Simulation summary

With r²SCAN, we obtain for Si5O4N4 [No. 31] an E_form of -2.06 eV per atom.
With HSEsol, we obtain for Be16Mg7Bi2Te23 [No. 1] an E_form of -0.53 eV per atom.
Calculations on V3Ta2O12 [No. 60] with r²SCAN yield an E_form of -2.77 eV per atom.
With r²SCAN, we obtain for V3HfNiNa3O12 [No. 206] an E_form of -2.58 eV per atom.
With r²SCAN, we obtain for W2In2O7 [No. 55] an E_form of -1.91 eV per atom.
With r2SCAN+rVV10, we obtain for HgBa3Te2Se2 [No. 12] an E_form of -1.70 eV per atom.
Calculations on Zr3GeC2 [No. 194] with r²SCAN yield an E_form of -0.97 eV per atom.
Calculations on WSn4Ti15O40 [No. 1] with r2SCANh yield an E_form of -2.97 eV per atom.
Calculations on Bi2GeMoO8 [P21/m] with r²SCAN yield an E_form of -1.72 eV per atom.
Calculations on Nb3P2N2 [No. 187] with r²SCAN yield an E_form of -0.90 eV per atom.
With r²SCAN, we obtain for TaSnO4 [No. 15] an E_form of -2.52 eV per atom.
Calculations on Ti2TaW2C5 [P63/mmc] with r²SCAN yield an E_form of -0.56 eV per atom.